| Crystal | System | Theory | Remark | Result |
|---|---|---|---|---|
| SiO2 on the polar faces of 4H-SiC | O atom (bonded to 1 Si at 1.53 Å; 0.0 Å from the defect's centre; 3.4 Å into the amorphous SiO2 from the interface at the Si face (0001) of 4H-SiC) at an O dangling bond (backed by one Si) (charge -1; 3.4 Å into the amorphous SiO2 from the interface at the Si face (0001) of 4H-SiC) in a stack | HSE06 | one small model of the interface | oxygen partial atomic charge (IAO scheme, ground state) -1.03 e |
| aqueous [Hf(HPO4)(H2PO4)(OH)(H2O)3] | pentagonal bipyramidal, singlet, ligand bound by 3 phosphoryl O, protonated at phosphoryl O ×3; ligand, in any protonation state: phosphate | B3LYP-D4/C-PCM with no outer waters | - | d(O–H) of the most positively charged hydrogen 0.973 angstrom; zero-point energy 402.8 kJ mol⁻¹; coordination number of the Hf center 7 |